DFT results

Formula	Symmetry	Functional	ΔE vs. Fd$\bar{3}$m order [meV per atom]
TiW	P4/mmm	EAM (force field)	65.41
TaNb	#25	RPA@r2SCAN	0.084